DFT results

Calculations on a C atom (bonded to 3 H and N; one of 4 alike) of intact adsorbed SiMe2(NMe2)2 on bare Rh(111) (coverage 1.01 per nm²) with r²SCAN ΔSCF on r²SCAN+rVV10 geometries (remark: not checked against measurements) yield an EB(C 1s) + Φ(adsorbate-free surface) − EB(C 1s, C bonded to 3 H and N in SiMe2(NMe2)2 gas) of -0.19 eV.
Calculations on a C atom (bonded to O and Co, and to 3 Ru of the surface) of intact adsorbed Co(CO)3(NO) on clean Ru(0001) surface (adsorption density 0.99 nm⁻²) with r²SCAN ΔSCF on r²SCAN+rVV10 geometries (remark: not checked against measurements; partly dissociated, with a bond stretched by over 18%) yield a C 1s BE shift (adsorbate-free surface WF added, ref. C bound to O and Co in Co(CO)3(NO) gas) of -3.38 eV, an initial-state part of the C 1s shift (relative to C bonded to O and Co in gaseous Co(CO)3(NO), after adding the adsorbate-free surface's work function) of 0.11 eV and a final-state (screening) part of the C 1s shift (relative to C bonded to O and Co in gaseous Co(CO)3(NO), after adding the adsorbate-free surface's work function) of -3.49 eV.